cubic Al1 W3 in Pm-3n
functional: PET-OMAD-S (machine-learned potential)
longitudinal speed of sound in a polycrystal: 5.153 km/s
transverse speed of sound in a polycrystal: 2.857 km/s
elastic Debye temperature: 382.4 K

cubic As1 Ru1 Ta1 in F-43m
functional: PET-OMat-S (machine-learned potential)
longitudinal speed of sound in a polycrystal: 4.661 km/s
transverse speed of sound in a polycrystal: 2.049 km/s
elastic Debye temperature: 263.8 K

cubic Al2 O1 Ti6 in Fm-3m
functional: MACE-MPA-0 (machine-learned potential)
longitudinal speed of sound in a polycrystal: 6.863 km/s
transverse speed of sound in a polycrystal: 3.099 km/s
elastic Debye temperature: 419.5 K

orthorhombic Mo9 Ti1 V2 in Immm
functional: PBEsol
longitudinal speed of sound in a polycrystal: 6.409 km/s
transverse speed of sound in a polycrystal: 3.255 km/s
elastic Debye temperature: 441.7 K

monoclinic Cd1 Hg1 Mg1 Te4 Zn1 in Cm
functional: PBEsol
longitudinal speed of sound in a polycrystal: 3.220 km/s
transverse speed of sound in a polycrystal: 1.575 km/s
elastic Debye temperature: 165.2 K

LiMgPdSn-type MnCoNiAl
functional: PET-OMat-S (machine-learned potential)
longitudinal speed of sound in a polycrystal: 6.279 km/s
transverse speed of sound in a polycrystal: 3.406 km/s
elastic Debye temperature: 496.1 K

Ca2Fe4B4ON in Cmmm
functional: PBEsol
longitudinal speed of sound in a polycrystal: 7.637 km/s
transverse speed of sound in a polycrystal: 3.899 km/s
elastic Debye temperature: 596.8 K

triclinic Ag5 Ba2 Y2 Zn3 in P1
functional: PBEsol
longitudinal speed of sound in a polycrystal: 3.136 km/s
transverse speed of sound in a polycrystal: 1.514 km/s
elastic Debye temperature: 176.9 K

monoclinic Al2 Ga1 In1 P2 Sb2 in Pm
functional: PBEsol
longitudinal speed of sound in a polycrystal: 4.883 km/s
transverse speed of sound in a polycrystal: 2.695 km/s
elastic Debye temperature: 303.5 K

cubic K2 P1 Rb1 in Fm-3m
functional: MACE-MPA-0 (machine-learned potential)
longitudinal speed of sound in a polycrystal: 3.849 km/s
transverse speed of sound in a polycrystal: 1.970 km/s
elastic Debye temperature: 208.7 K

B3 MgTe
functional: r2SCAN
longitudinal speed of sound in a polycrystal: 3.878 km/s
transverse speed of sound in a polycrystal: 1.919 km/s
elastic Debye temperature: 198.5 K

cubic Co1 Mn1 Ni1 Zn1 in F-43m
functional: PET-OMat-S (machine-learned potential)
longitudinal speed of sound in a polycrystal: 5.617 km/s
transverse speed of sound in a polycrystal: 3.069 km/s
elastic Debye temperature: 447.9 K

monoclinic Au2 Li1 Na1 Pb2 Te4 in P2
functional: PBEsol
longitudinal speed of sound in a polycrystal: 2.274 km/s
transverse speed of sound in a polycrystal: 1.107 km/s
elastic Debye temperature: 120.0 K

NaAlSeS in C2
functional: LDA
remark: doubtful: it relaxed to a cell whose proportions differ from the given one's by over 8%
longitudinal speed of sound in a polycrystal: 3.856 km/s
transverse speed of sound in a polycrystal: 2.176 km/s
elastic Debye temperature: 259.6 K

cubic Hf1 Re1 in Pm-3m
functional: SevenNet-0 (machine-learned potential)
longitudinal speed of sound in a polycrystal: 3.859 km/s
transverse speed of sound in a polycrystal: 1.503 km/s
elastic Debye temperature: 194.7 K

cubic Al1 Fe1 Ni1 Ti1 in F-43m
functional: PET-OMat-S (machine-learned potential)
longitudinal speed of sound in a polycrystal: 6.241 km/s
transverse speed of sound in a polycrystal: 3.044 km/s
elastic Debye temperature: 438.4 K